Computed values

Ta5CrC3N3 in Imm2 was studied in DFT (PBEsol), where its density of states within about 0.4 eV of the Fermi energy equals 0.287 states/eV per atom. Within DFT (PBE), CoZnO2 in Cm (remark: doubtful) is found to have a density of states within about 0.4 eV of the Fermi energy of 0.141 states/eV per atom.